First-principles data

PBEsol gives Co at the coincidence interface of Ir(111) with TiN(001) (one solute atom per 1.02 nm², matched at 16:11 surface cells, rotated by 4.3°, TiN strained by 3.6% and 0.3%) (remark: not checked against measurements; an idealized interface, with no sites tried inside the TiN) an impurity segregation energy from substitutional solution in bulk iridium, energetically most favourable site (negative if bound) of -0.18 eV. r2SCAN gives Mg solute atom in the Σ9 (221)/[1-10] symmetric tilt GB of face-centred cubic Ir (solute swapped for an Ir atom 2.4 Å from the plane of the boundary, one per 0.89 nm² of boundary area) (remark: this method missed its lab check) a segregation energy from substitutional solution in bulk iridium (negative when the solute is bound) of -0.02 eV.